Computed values

Q: What does rev-vdW-DF2 give for the reaction TiBr4* + Al* → TiBr3* + AlBr* on Al-terminated γ-TiAl(110) precovered with 17.5 Al per nm² (1.37 nm² cell)?
A: The Ti-Br separation at the saddle point for the dissociating bond is 3.21 Å, the Br-Al bond length in the transition state (forming bond) is 2.45 Å, the transition-state imaginary-mode wavenumber with immobile slab atoms, sign dropped is 61 cm-1, the total net Bader charge of the adsorbed species in the TS geometry is -1.24 e and the zero-point energy correction to the forward activation energy is -0.01 eV.